DFT results

Calculations on a Zn atom (bonded to 5 O; 2.63 Å from the defect) at interstitial H (charge +1; as a hydroxyl; nearest metals Zn at 2.5 Å, Ga at 2.5 Å, In at 2.6 Å, Zn at 2.6 Å and In at 2.9 Å) in amorphous InGaZnO4 with DFT-r2SCAN (remark: not checked against measurements; a learned potential made the glass; includes a lasting rearrangement of the glass; without the cell's charged background, about 0.2 eV higher per unit of positive charge; with the core hole its sign may differ) yield an initial-state Zn 1s binding energy relative to the average for zinc in the defect-free film of 0.13 eV and an initial-state ΔBE(Zn 1s) vs. the same atom without the defect of -0.13 eV.